DFT results

Crystal & Space group & Functional & Remark & Calculated band gap [eV] & measured \\
\hline
SbICl$_8$ & Cm & r²SCAN+D4 & - & 1.92 & - \\
CaHfS$_2$ & P6$_3$/mmc & HSE06 hybrid DFT & - & 0.00 & - \\
TlCuS & P4/nmm & HSE06 hybrid DFT & - & 0.79 & - \\
CaPtPb & Pnma & r2SCAN meta-GGA & - & 0.00 & - \\
PbMnO$_3$ & Pnma & r2SCAN meta-GGA & - & 2.20 & - \\
LiScSe$_2$ & P$\bar{3}$m1 & HSEsol & - & 1.78 & - \\
La$_2$CuCrO$_6$ & R$\bar{3}$ & r²SCAN+rVV10 & - & 0.20 & - \\
La$_3$AuO$_4$ & P4/mmm & HSE06 hybrid DFT & - & 1.48 & - \\
CuCr$_2$O$_7$ & C2/c & r²SCAN+U & - & 0.97 & - \\
Sc$_3$SiC & Pm$\bar{3}$m & DFT (PBE) & - & 0.00 & - \\
Pt$_5$SiSb & P4/mmm & r2SCAN meta-GGA & - & 0.00 & - \\
Zr$_3$Pt$_4$Sb$_4$ & P$\bar{4}$3m & HSE06 hybrid DFT & - & 1.58 & - \\
Li$_2$FePdO$_4$ & P2/m & r2SCAN meta-GGA & - & 0.67 & - \\
La$_2$Cr$_2$O$_3$Se$_2$ & I4/mmm & HSE06 hybrid DFT & - & 1.61 & - \\
GdScWO$_6$ & P321 & PBE0 & - & 5.43 & - \\
Li$_3$TaS$_4$ & I$\bar{4}$2m & HSE06 hybrid DFT & - & 3.82 & - \\
CsPbO(CO$_3$) & Cm & r2SCAN meta-GGA & - & 2.09 & - \\
BNI & P2$_1$/c & HSE06 hybrid DFT & - & 1.43 & - \\
TmScTeS2 & Pmmn & HSE06 hybrid DFT & 4f levels left out & 2.00 & - \\
PtGa$_2$I$_8$ & C2/m & HSE06 hybrid DFT & - & 2.52 & - \\
LaLuO3 & P3m1 & HSE06 hybrid DFT & - & 5.66 & LaLuO3 (perovskite, Pnma): optical gap = 5.6 eV \\
Li$_2$AgAs & P6$_3$/mmc & HSE06 hybrid DFT & - & 0.00 & - \\
YOBr & P4/nmm & HSE06 hybrid DFT & - & 5.64 & - \\
CaGeF$_6$ & Fm$\bar{3}$m & HSE06 hybrid DFT & - & 8.82 & - \\